{"formula": "C7H12Cl6N6O6", "sg": "C2", "case": "at 2 GPa", "xc": "rVV10", "lowest zone-center optical phonon frequency (negative if imaginary) [cm-1]": 55.80}
{"formula": "Mo3RuIrPt", "sg": "Amm2", "case": "+1.2% uniaxial strain along [001]", "xc": "PET-OMat-S (machine-learned potential)", "E_strain [meV/atom]": 1.657, "uniaxial stress (tension positive) [GPa]": 2.918}
{"formula": "hexagonal GST", "case": "+3% [1-100]/[0001] shear strain", "xc": "rev-vdW-DF2", "remark": "doubtful: the k-mesh, or the interpolation on it, may be too coarse", "near-Fermi-level density of states (DOS, window half-width ≈ 0.2 eV) [states/eV per atom]": 0.117}
{"formula": "Hf3ZrO8", "sg": "P-4m2", "case": "on the lattice of Hf3TiO8", "xc": "r2SCAN", "nearest-neighbor distance averaged over all atoms [Å]": 2.047, "average of the 4 shortest interatomic distances from the Zr site [Å]": 2.057}